Simulation summary

At the r2SCAN-D4/SMD//B3LYP-D4 level, the aqueous cleavage of the Al-O bond of Al(OH)2(H2O)-OSi(OH)3 (a cluster model of a silicate of Al) by oxalic acid (3 further explicit waters, etchant at 1 mol/L, a path on which the metal first binds the new group) (remark: this method missed its lab check; includes the metal's uptake of water; the metal may hold too few waters; forms with a further bridge, which can be much lower, were left out) shows a Gibbs energy of the product complex relative to the separated reactants (25 °C) of -73.4 kJ/mol.
According to ωB97M-V/SMD//B3LYP-D4, the second intermediate in the aqueous cleavage of the Si-N bond of Si(OSiH3)(NH2)2-NHSiH3 (a cluster model of silicon oxynitride) by H2PO4⁻ (3 further explicit waters, etchant at 1 mol/L, associative path; at this point: adduct) has a Si-N Wiberg bond order (bond to the leaving group) of 0.44, an intrinsic atomic orbital charge on the central Si of 1.78 e and an intrinsic atomic orbital charge on the leaving N of -0.95 e.
At the optB88-vdW//rev-vdW-DF2 level, CHOH adsorbed on Ir(111) precovered with 1.2 (EtCp) per nm² (1.61 nm² cell) (remark: the same calculation in rev-vdW-DF2 missed its lab check on clean surfaces; the clean surface's cell may differ in width) shows a change in adsorption energy from the clean surface (positive if weaker) of 0.11 eV.
At the r2SCAN molecular dynamics level, the recoil ejection of SiF from the surface of rearranged form of amorphous SiO2 with F (kick along the outward normal to the group SiF as a whole, which has 3 Si-O bonds to the surface and whose Si lies 1.22 Å below the highest atom, 1.45 nm² cell at 0 K, one trajectory after a recoil of 23.14 eV, the departing fragment being the kicked atoms with any ligands that hung on them, less any that have broken away) (remark: a learned potential made the glass) shows a greatest force pulling the departing fragment back of 10.74 eV/Å and a rise of the departing fragment at the greatest force of 1.09 Å.
At the rev-vdW-DF2 level, (CH3)2CHOH adsorbed on pristine Ni(111) (coverage 1.20 per nm², intact) (remark: the same calculation in r2SCAN+rVV10 missed its lab check) shows an adsorption energy (negative if bound) of -0.72 eV.
According to HSE06 on r2SCAN geometries, an O atom (bonded to 2 In and 3 Zn; to 2 In and 2 Zn without the defect; 3.58 Å from the defect) at interstitial H (charge -1; as H on metal; nearest metals Zn at 1.7 Å, In at 1.8 Å, Zn at 2.8 Å, Ga at 3.1 Å and In at 3.2 Å) in amorphous In-Ga-Zn oxide (In:Ga:Zn = 3:1:1) (remark: such values missed their lab check; a learned potential made the glass; usually not the lowest form at this charge) has a quadrupole coupling C_Q of ¹⁷O of 2.85 MHz.
According to PBE0-D3(BJ)/SMD//B3LYP-D4, the aqueous cleavage of the Ge-O bond of Ge(OH)3-OH by acid hydrolysis with H3O⁺ (3 further explicit waters, etchant at 1 mol/L, an alternative to the lowest path found, associative path) (remark: this method missed its lab check; probably too high, as the hydronium must stay beside the bond) has a Gibbs energy barrier at 25 °C (largest rise from the reactants or any minimum reached first) of 48.5 kJ/mol.
According to RPBE on r2SCAN geometries, lithium diffusion by exchange with a vacancy in diniobium nitride (Nb$_{2}$N) (space group P-31m) (on Nb's site, paired with a vacancy of Nb, rich limits set by the pure elements or spontaneous vacancies, ignoring other compounds) (remark: the same calculation in r2SCAN missed its lab check; diffusion in real samples may be far faster) has an activation energy of diffusion with equilibrium vacancies (Nb-rich) of 5.37 eV and an activation energy of diffusion with equilibrium vacancies (N-rich) of 4.15 eV.